formula	space group	method	ρ [g/cm3]	signed distance to the hull of all other phases (positive above) [meV/atom]	E_coh per atom [eV per atom]	Fermi-level density of states [per eV per atom]
Bi₁₆GaSn₁₅O₅₆ (bismuth gallium tin oxide)	P1̄, triclinic	r²SCAN	8.36	25	4.41	0.10
Hf₄N₅ (hafnium nitride)	I4/m, tetragonal	r²SCAN	11.53	32	7.34	0.16